## ScYTi2O6 (#156)
PBE results
density of states within about 0.2 eV of the Fermi energy: 0.411 states/eV per atom
spin polarization around the Fermi energy: 93.41 %

## ordered Zr0.5Ti0.5Ge (#51), [010]–[001] shear strain: +4.5%
optB86b-vdW results
density of states within about 0.2 eV of the Fermi energy: 0.475 states/eV per atom

## rock-salt TaC (Fm-3m), at 3 GPa
LDA (VWN) results
density of states within about 0.2 eV of the Fermi energy: 0.313 states/eV per atom
average band velocity magnitude at EF: 9.569 10⁵ m/s

## silicon carbide (SiC) (#25), biaxially strained by -1.2% in the (010) plane
r2SCAN results
density of states within about 0.2 eV of the Fermi energy: 0.139 states/eV per atom
avg. in-plane stress (+ = tension): -5.083 GPa